Computed values

Crystal, Space group, Case, Functional, Remark, Result
antipolar orthorhombic (Pbca) Hf0.5Zr0.5O2 co-doped with 6.25 cat.% Sc and 3.12 cat.% W, -, "stress-free, one quasi-random Zr15Hf14Sc2WO64 cell", r²SCAN, not checked against measurements, shortest edge of the pseudocubic cell 5.016 Å; middle edge of the pseudocubic cell 5.075 Å; longest edge of the pseudocubic cell 5.240 Å
boron arsenide, F-43m, "in compression along [111], other stresses relaxed", r²SCAN, -, "transverse strain (along [1-10], at 12% compressive strain) 1.8 %; transverse strain (along [1-10], at 14% compressive strain) 2.3 %; transverse strain (along [1-10], at 16% compressive strain) 2.8 %; transverse strain (along [1-10], at 18% compressive strain) 3.4 %; transverse strain (along [1-10], at 20% compressive strain) 4.1 %; transverse strain (along [1-10], at 22% compressive strain) 4.9 %"
the reaction CH3OH* → CH3O* + H* on Ru(10-15) precovered with 8.9 O per nm², -, 1.35 nm² cell, optB88-vdW//rev-vdW-DF2, "the same calculation in rev-vdW-DF2 missed its lab check on clean surfaces' barriers; the layer rearranges into a higher form than its reference, and a lower one may exist; the search may have missed a lower arrangement of the layer", "activation barrier from the adsorbed reactant 1.42 eV; reverse activation barrier from the separately adsorbed products 1.05 eV; energy of the transition state less that on the clean surface, both relative to the gas 0.83 eV"
amorphous In-Ga-Zn oxide (In:Ga:Zn = 10:1:1), -, "O atom (bonded to 3 In; 3.26 Å from the defect) at an O vacancy holding one H (charge +1; as H on metal; the missing O was bonded to 1 In, 1 Ga and 1 Zn; nearest metals Ga at 1.8 Å, Zn at 2.0 Å, In at 2.2 Å, In at 3.3 Å and In at 3.7 Å)", LAK on r2SCAN geometries, such values missed their lab check; a learned potential made the glass; the structure isn't a minimum in HSE06, quadrupole coupling C_Q of ¹⁷O 2.14 MHz
low-cristobalite SiO2(101) (single-silanol coverage: 4.9 nm⁻²), -, "band of the C-H stretch of CH bonded to two C and Hf (10 modes per cell) at the reacting site before the step O-Hf(C5H5)2Cl* + H2O → O-Hf(C5H5)2(OH)* + HCl (earlier: HfCp2Cl2 binds at O-H and loses Cl as HCl), 1.6 nm² cell", r2SCAN+rVV10, not checked against measurements, "infrared intensity (per cell, field normal to the surface) 15 km/mol"
zincblende SiGe, -, "Mn_i center, an ordered alloy, charge +2, spin 5/2, about Td symmetry, nucleus: Mn with 4 Si at 2.51 to 2.52 Å and 6 Ge at 2.83 Å, part of the defect and with the most spin", DD-PBE0 on HSE06 geometries, -, net spin on the atom (in its Voronoi cell) 3.888 electrons
"a-Si3N4 surface model with NH2 and NH terminations (areal densities of 4.3 and 4.3 nm⁻², respectively)", -, "band of the symmetric N-H stretch of hydrogen-bonded NH2 bonded to Si (mixed with the antisymmetric N-H stretch of weakly hydrogen-bonded NH2 bonded to Si; one mode per cell) at the reacting site before the step N-H* + HfCl4 → N-HfCl3* + HCl, 1.2 nm² cell", GGA-PBEsol, "one small patch, and a learned potential made the glass", mean length of the stretching bonds 1.021 Å
4H-silicon carbide, P63mc, "complex of a silicon vacancy and vanadium on the silicon site, on the hexagonal site of Si and the quasi-cubic site of Si, net spin 1 μB at charge -2 and 0 μB at charge -3", DD-r2SCAN, the spin is unsure; may be a broken-symmetry spin state; such values missed their lab check, emission width at 0 K (hole capture at charge -3) 0.35 eV
reaction AlH(CH3)2Cl* → AlH(CH3)Cl* + CH3* on Al/Cu-terminated η2-CuAl(001) (axes b < c < a), -, -, harmonic transition-state theory on optB88-vdW//rev-vdW-DF2, the same calculation in rev-vdW-DF2 missed its lab check on barriers, "log10 of the forward rate constant in s⁻¹ (200 °C) 8.4; log10 of the forward rate constant in s⁻¹ (300 °C) 8.9; log10 of the forward rate constant in s⁻¹ (400 °C) 9.3; log10 of the backward rate constant in s⁻¹ (300 °C, per site at unit coverages) 6.3"
Si vacancy near the interface of nitrided SiO2 on Si0.75Ge0.25(110) strained to Si, -, "2.7 Å into the Si0.75Ge0.25 from interface 1, at a site bonded to 2 Ge + 2 Si", HSE, one site in one model, "net spin moment (charge state -1) 1 μB; shortest distance across the vacancy, Si-Ge (charge state -1) 2.66 Å; largest Hirshfeld spin of one atom, on Si (charge state -1) 0.26 μB"
mono-H-terminated diamond(100)-(2×1) with one H per dimer atom, -, "etch step (*C)2(*CH)CH + HF(g) → (*C)2(*CH)CF + H2(g) (HF replacing H), 1.01 nm² cell", RPBE//r2SCAN+rVV10, not checked against measurements, "adsorption energy before reaction (negative if bound) 0.03 eV; reaction energy (from the separated reactants to the separated products) 0.82 eV; reaction energy (from the separated reactants to the adsorbed products, before desorption) 0.82 eV; desorption energy of the gaseous product 0.00 eV"
atomic Si adsorbed on Si-terminated tetragonal WSi2(112) precovered with 12.9 O per nm², -, 1.24 nm² cell, RPBE//rev-vdW-DF2, "the same calculation in rev-vdW-DF2 missed its lab check on clean surfaces; the surface itself rearranges; the layer rearranges into a higher form than its reference, and a lower one may exist; may include a further rebuilding of the surface", formation energy (against SiH4(g) and H2(g)) 1.23 eV; change in adsorption energy from the clean surface (positive if weaker) 1.18 eV